Calculated properties

compound  symmetry  case  theory  dNN(O–B) [Å]  dNN(O–As) [Å]  O–As distance to the 2nd nearest As atom [Å]  2nd to 3rd shortest O–B interatomic distance [Å]
cubic BAs  F-43m  interstitial O, neutral  r2SCAN meta-GGA  1.38  1.72  2.40  2.67